First-principles data

Crystal	Symmetry	System	Theory	Result
hexagonal NaTe	P6$_{3}$/mmc, No. 194	-	PBEsol+D3	DOS near E$_{F}$ (about ±0.4 eV) 0.423 states/eV per atom
tetragonal Ag2BeSnTe4	I-42m	-	DFT-PBEsol	DOS near E$_{F}$ (about ±0.4 eV) 0.274 states/eV per atom; arithmetic mean of the Voigt and Reuss shear moduli 16.03 GPa; E$_{Hill}$ 43.34 GPa; C$_{11}$ 60.36 GPa; C$_{12}$ 41.92 GPa; C$_{13}$ 42.17 GPa
fluorite-type LuH$_{2}$	Fm$\bar{3}$m, No. 225	-	WC	DOS near E$_{F}$ (about ±0.4 eV) 0.191 states/eV per atom
LaMn2Al2C	P4/mmm	-	SCAN+rVV10	DOS near E$_{F}$ (about ±0.4 eV) 0.433 states/eV per atom; spin polarization ratio near the Fermi energy 22.49 %; maximum local spin moment 2.999 μ_B
tetragonal CoPt$_{4}$Cd	P4/mmm, No. 123	-	AM05	DOS near E$_{F}$ (about ±0.4 eV) 0.895 states/eV per atom; spin polarization ratio near the Fermi energy -28.66 %; maximum local spin moment 1.999 μ_B
Fe2Pd7	Fmmm	-	r2SCAN+rVV10	DOS near E$_{F}$ (about ±0.4 eV) 0.628 states/eV per atom; spin polarization ratio near the Fermi energy -51.07 %; maximum local spin moment 3.552 μ_B
orthorhombic LaPtIn$_{3}$	Fmm2, No. 42	-	HSEsol	DOS near E$_{F}$ (about ±0.4 eV) 0.401 states/eV per atom
CuS	Fm-3m	-	DFT-HSE06	DOS near E$_{F}$ (about ±0.4 eV) 0.444 states/eV per atom; maximum phonon frequency at Γ (simulation cell) 285.8 cm-1
tetragonal ordered CdSe$_{0.8}$Te$_{0.2}$	I4/m, No. 87	-	optB88-vdW	DOS near E$_{F}$ (about ±0.4 eV) 0.399 states/eV per atom
triclinic Sn$_{5}$PbC$_{4}$Ge$_{2}$	P1, No. 1	-	DFT-r2SCAN	DOS near E$_{F}$ (about ±0.4 eV) 0.074 states/eV per atom; maximum phonon frequency at Γ (simulation cell) 574.2 cm-1; alloy formation enthalpy from the Imm2 parent compounds Pb$_{3}$C$_{2}$Ge and Sn$_{3}$C$_{2}$Ge 3.933 meV/atom
ZrVAs	Fmmm	-	r2SCAN+D3(BJ)-ATM	DOS near E$_{F}$ (about ±0.4 eV) 0.544 states/eV per atom
hexagonal Ta$_{2}$Ru$_{3}$VN$_{6}$	P$\bar{6}$m2, No. 187	cell parameters taken from Ta$_{2}$Nb$_{3}$VN$_{6}$	DFT-HSE06	DOS near E$_{F}$ (about ±0.4 eV) 0.551 states/eV per atom